Compound, System, Method, Remark, ¹⁷O quadrupole coupling constant (C_Q) [MHz], EFG asymmetry parameter η
amorphous InGaZnO4, "O atom (bonded to 2 In and 2 Ga; 3.16 Å from the defect) at an O vacancy holding one H (charge -1; as H on metal; the missing O was bonded to 1 In, 1 Ga and 2 Zn; nearest metals Ga at 1.7 Å, Zn at 2.0 Å, Zn at 2.4 Å, In at 3.1 Å and Ga at 3.2 Å)", r2SCAN meta-GGA, "such values missed their lab check; a learned potential made the glass; it may ionize in a larger cell; metals trap two of the electrons, and in HSE06 such forms are almost never as stable as charge +1", 2.85, 0.69